DFT results

tetragonal PtRh (space group No. 129) by r2SCAN -> a-axis lattice constant 2.729 angstrom, unit cell dimension c 7.793 angstrom, ρ 17.05 g/cm³, mean NN distance 2.686 angstrom, minimum interatomic distance 2.642 angstrom
cubic RuV7 (space group No. 229), neutral vanadium on the Ru site, 32-atom cell by MS1 -> density of states N(E) averaged over approximately EF ± 0.4 eV 1.359 states/eV per atom
(10-10)-oriented trigonal ZrY2N3 surface (space group No. 164), 8.7 Å film by PBEsol -> electron work function 3.27 eV
(11-20)-oriented rhombohedral Al2Ga2NP3 surface (space group No. 160), 5.5 Å film by r2SCAN+D3(BJ) -> electron affinity (EA) 4.57 eV
Sn2O3 (space group R-3), sheet, 1 layer by r2SCAN+rVV10 -> cleavage energy Ecl 0.25 J/m²
monoclinic Pt3SnS2Se6 (space group No. 6), 2D form, 1 layer by r2SCAN+D3(BJ) (remark: doubtful) -> electron affinity (EA) 4.71 eV
(110)-oriented tetragonal Ru4VSc3 surface (space group No. 123), 8.8 Å film by r2SCAN+SOC -> density of states N(E) averaged over approximately EF ± 0.2 eV 0.784 states/eV per atom
(110)-oriented tetragonal Pd4TaMg3 surface (space group No. 123), 6.2 Å film by HSE12s -> theoretical energy gap 0.00 eV
orthorhombic Cu3CoY4 (space group No. 25) by r2SCAN -> density of states N(E) averaged over approximately EF ± 0.4 eV 0.797 states/eV per atom
Ta2W3C5 (space group P-6m2) by vdW-DF3-opt2 -> density of states N(E) averaged over approximately EF ± 0.4 eV 0.423 states/eV per atom
trigonal Al2In3Sc3N8 (space group No. 156), neutral V_In, 32-atom cell, from the pure elements by r2SCAN+rVV10 -> E_f 6.24 eV
monoclinic ZnPt4Ir2La2 (space group No. 12) by vdW-DF-cx -> theoretical energy gap 0.00 eV